DFT results

Pt2GeSi (Pmc21) by PBEsol => E_f -0.6 eV per atom
SnGe4C (Cm) by LAK (remark: doubtful: it includes the strain energy of another functional's geometry) => E_f 0.4 eV per atom
CaLaPd2Si4 (Amm2) by PET-OMat-S (machine-learned potential) => E_f -0.7 eV per atom
orthorhombic V3C (Pmmn, No. 59) by AM05 (remark: doubtful: it includes the strain energy of another functional's geometry) => E_f -0.4 eV per atom
tetragonal CoPtNi2 (P4/mmm, No. 123) by PET-OMat-S (machine-learned potential) => E_f -0.1 eV per atom
cubic TiPdNiGa (F-43m, No. 216) by LAK => E_f -0.5 eV per atom
rhombohedral La8P3NS3 (R-3m, No. 166) by r2SCAN => E_f -1.9 eV per atom
LaRu2Ge (Cmcm) by PET-MAD-S 1.6 (machine-learned potential) => E_f -0.5 eV per atom
CoRuNi2 (Pm) by PET-OMat-S (machine-learned potential) => E_f 0.1 eV per atom
tetragonal K2CN2 (I4/mmm, No. 139) by r2SCAN => E_f -0.6 eV per atom
Zr2SnSSe5 (Cm) by BEEF-vdW => E_f -1.0 eV per atom
cubic NaAg2AlBr6 (Fm-3m, No. 225) by PBEsol+D3(BJ) (remark: doubtful: it includes the strain energy of another functional's geometry) => E_f -0.8 eV per atom
tetragonal TlPbBr3 (I4/mcm, No. 140) by HSE06 => E_f -1.0 eV per atom
cubic NiCu (Pm-3m, No. 221) by MS-B86bl => E_f 0.1 eV per atom
monoclinic CoNiCu3Al5 (Cm, No. 8) by PET-OMat-S (machine-learned potential) => E_f -0.3 eV per atom
monoclinic TiMo3SSe7 (Pm, No. 6) by optB88-vdW => E_f -0.8 eV per atom
triclinic C9H6FNO3Te (P-1, No. 2) by r2SCAN+D3(BJ) => E_f -0.2 eV per atom
rhombohedral Ti3S5Se (R3, No. 146) by optB88-vdW (remark: doubtful: it includes the strain energy of another functional's geometry) => E_f -1.6 eV per atom
tetragonal Hg2SiTe4 (I-42m, No. 121) by r2SCAN+D4 => E_f -0.1 eV per atom
monoclinic Zn3SeTe2 (C2/c, No. 15) by PBEsol => E_f -0.2 eV per atom
C10F4N4S4 (P21/c) by r2SCAN+D3(BJ) => E_f -0.2 eV per atom
trigonal HgPbF6 (P-3, No. 147) by SevenNet-0 (machine-learned potential) => E_f -1.6 eV per atom
Co7Ge (Fm-3m) by PET-OMat-S (machine-learned potential) => E_f 0.0 eV per atom
Mg2Ni3Si Laves phase by rev-vdW-DF2 (remark: doubtful: it includes the strain energy of another functional's geometry) => E_f -0.5 eV per atom
triclinic CuS2C2O6Cl6 (P-1, No. 2) by rev-vdW-DF2 => E_f -0.7 eV per atom
Co2NiCuAl4 (Pmm2) by r2SCAN => E_f -0.5 eV per atom
Mg2Hg2SSe3 (R3m) by r2SCAN => E_f -0.9 eV per atom
triclinic Fe4Co6Pd5Pt (P-1, No. 2) by r2SCAN (remark: doubtful: it includes the strain energy of another functional's geometry) => E_f 0.0 eV per atom
trigonal Hg2ZnSeTe2 (P3m1, No. 156) by PBEsol => E_f -0.2 eV per atom
orthorhombic PdCu2Si (Amm2, No. 38) by r2SCAN => E_f -0.2 eV per atom
cubic YFeNi4 (F-43m, No. 216) by PBEsol => E_f -0.2 eV per atom
trigonal CuPt4Ag3 (P3m1, No. 156) by r2SCAN (remark: doubtful: it includes the strain energy of another functional's geometry) => E_f 0.0 eV per atom